DFT results

- the gas-phase dissociative electron attachment e⁻ + InOF → InO + F⁻: PBE0-D3(BJ)//ωB97X-D3(BJ) (remark: not checked against measurements) reaction threshold energy from thermochemistry at 0 K 0.60 eV
- IrCl(CO)2⁻ formation through loss of neutral CO in DEA to gaseous IrCl(CO)3: r2SCAN-D4//ωB97X-D3(BJ) (remark: not checked against measurements) reaction threshold energy from thermochemistry at 0 K -0.60 eV
- gas-phase electron-impact dissociative ionization e + RuCl3 → RuCl2⁺ + Cl + 2e: ωB97M-V//ωB97X-D3(BJ) (remark: not checked against measurements) reaction threshold energy from thermochemistry at 0 K 12.07 eV
- gas-phase electron-impact dissociative ionization e + SiHF2I → SiF2I⁺ + H + 2e: r2SCAN-D4//ωB97X-D3(BJ) (remark: not checked against measurements) reaction threshold energy from thermochemistry at 0 K 12.00 eV